Calculations on the (100) face of FrAuI2Cl (space group I4/mmm) (d_slab = 8.1 Å) with HSE06 yield a γ_surf of 0.08 J/m2.
With r²SCAN, we obtain for a neutral Ba vacancy (9-fold site) in Ba3InSe4Cl (space group I4/mcm) (36-atom cell, from the pure elements) a formation energy of 6.91 eV.
With r²SCAN, we obtain for Zn3AlGa4 (space group R-3m) (remark: doubtful: the k-mesh, or the interpolation on it, may be too coarse) a bulk elastic modulus of 61 GPa.
Calculations on Sc6SiSe3S2 (space group C2/m) with HSEsol yield a N(E) within ~0.4 eV of E_F of 0.359 states/eV per atom.